Calculated properties

Cs1 O2 Sc1 (P4/nmm, no. 129) | vdW-DF-cx | calculated VBM–CBM gap: 3.36 eV
Ge1 Mo2 O8 Sn1 (Imm2, no. 44) | MACE-MPA-0 (machine-learned potential) (remark: not the ground state) | volume: 11.8 Å³ per atom
Al1 Bi1 Se3 (R3m, no. 160) | r²SCAN+rVV10 | calculated smallest direct gap: 1.224 eV
Mg6 S5 Te1 (Cm, no. 8) | LDA | average electron effective mass: 0.23 m₀
Ga4 S4 Se1 Te1 (Imm2, no. 44) | r²SCAN+D3(BJ) | calculated VBM–CBM gap: 2.47 eV
B4As3P (Cm) | HSE06 | calculated VBM–CBM gap: 1.76 eV
Al4 Si1 Sn1 Te2 (I4̄, no. 82), using the Al₄SnSiSe₂ cell parameters | HSE06 | calculated smallest direct gap: 1.359 eV
K6 O1 Te2 (P3̄m1, no. 164) | HSE06 | calculated smallest direct gap: 2.584 eV